orthorhombic Li2RuSnO6 (space group Pnn2); GGA-PBEsol; magnetic moment per atom: 0.19 Bohr magnetons per atom
W2PtPd3 (space group Pmm2), (110) surface, 6.8 Å film; r²SCAN; surface formation energy: 2.19 J/m^2
ordered HfVS2Te1.5Se0.5, isolated sheet; r²SCAN; DOS near EF (about ±0.4 eV): 0.401 states/eV per atom; spin polarization near the Fermi level: 72.90 %; maximum spin magnetic moment on a single atom: 1.536 Bohr magnetons; mixing energy relative to isostructural HfVS2Te2 and HfVS2Se2 sheets: -4.796 meV/atom
CaAu3Zn3, slab cut parallel to the (0001) plane, about 10 Å thick (on the ordered crystal's own axes), with Ba for the outermost Ca; GGA-PBEsol; DOS near EF (about ±0.2 eV): 0.361 states/eV per atom
K3ScCl6 (space group R-3); HSE; computed maximum gap around the Fermi energy: 5.848 eV; computed energy separation between the highest filled and lowest empty states: 5.848 eV
Mg3BN3 (space group P63/m), neutral B-on-N antisite, 28-atom cell; GGA-PBEsol; M_tot per cell: 1.999 Bohr magnetons; maximum spin magnetic moment on a single atom: 0.494 Bohr magnetons
FeIr5 (space group P4/mmm), Ni substituting for Fe, 1 in 8; MACE-MPA-0 (machine-learned potential); energy of substitution: 0.05 eV
rhombohedral Ti2TaNbC3 (space group R3m); PET-OMat-S (machine-learned potential) (remark: without LO-TO splitting); highest optical phonon frequency at Γ: 661 cm-1
monoclinic ordered Mg0.5Cd0.5Te (space group Cm), (010) surface, 11.4 Å film; HSE03; ionization energy: 5.94 eV
Au5Ag4In6 (space group Cm), Zn substituting for In (site 1 of 6), 1 in 18; HSE; DOS near EF (about ±0.4 eV): 0.313 states/eV per atom
rhombohedral LaYO3 (space group R-3), substitutional Sr impurity at the Y site (Sr_Y), 1 in 6; SOGGA; M_tot per cell: 0.964 Bohr magnetons; maximum spin magnetic moment on a single atom: 0.113 Bohr magnetons
hexagonal Mn4NiAuN2 (space group P-6m2), (11-20) surface, 5.6 Å film; HSE; magnetic moment per atom: 1.95 Bohr magnetons per atom
trigonal LiRhS2 (space group P-3m1); GGA-PBEsol; GH: 41.10 GPa; Hill-averaged Young's modulus: 104.3 GPa; second-order elastic constant C11: 176.4 GPa; second-order elastic constant C12: 62.80 GPa; second-order elastic constant C13: 41.24 GPa; second-order elastic constant C33: 86.15 GPa
orthorhombic Ni5AgAu2In16 (space group I222); HSE; E_f: -0.15 eV/atom
trigonal ScIn2N3 (space group P-3m1), (10-10) surface, 8.5 Å film; GGA-PBEsol; surface formation energy: 2.60 J/m^2
orthorhombic TiMo (space group Pmmn), neutral Ti on the Mo site (Ti_Mo) (8-fold site), 32-atom cell; mBEEF; DOS near EF (about ±0.4 eV): 1.026 states/eV per atom
tetragonal Ni8Cu (space group I4/mmm); SOGGA; magnetic moment per atom: 0.51 Bohr magnetons per atom
cubic ZnTe (space group F-43m), substitutional Hf impurity at the Zn site (Hf_Zn), 1 in 16; r²SCAN; M_tot per cell: 2 Bohr magnetons; maximum spin magnetic moment on a single atom: 1.015 Bohr magnetons
trigonal Mg2Ti4CN (space group P-3m1), (11-20) surface, 4.6 Å film; HSE; DOS near EF (about ±0.2 eV): 0.592 states/eV per atom
monoclinic Ge2Bi2Se5 (space group Cm); PET-OMAD-S (machine-learned potential); lowest q = 0 optical phonon frequency ν_opt (minus sign if imaginary): -72.21 cm-1
Cu2HgGeS2Se2 (space group C2), Bi substituting for Se, 1 in 8; r²SCAN; cell length a: 12.24 Å; b: 5.650 Å; lattice constant c: 5.687 Å; mean dopant–neighbour distance over the 4 closest atoms: 2.683 Å; relative change in volume per atom: 1.865 %
tetragonal Na5HCl4 (space group I4/mmm), (100) surface, 3.9 Å film; TASK (remark: doubtful: the result may have an error that comes from the set-up or the analysis); computed bandgap: 5.48 eV
orthorhombic Au4In3Sb (space group Pmm2); r²SCAN; E_f: -0.19 eV/atom
Heusler TiPd2Al (space group Fm-3m), (110) surface, 15.3 Å film; HSE (remark: doubtful: it includes the strain energy of another functional's geometry); surface formation energy: 1.54 J/m^2